DFT results

HSE run on V_O with 2 added H near the a-ZrO₂/a-SiO₂ interface, 1.2 Å into the amorphous ZrO2 from interface 1 (remark: one site in one model; not checked against measurements) finished: BE (positive if bound) vs. 2 separate interstitial H 4.6 Å into a-ZrO₂, E_F set at the a-ZrO₂ CBM = -0.29 eV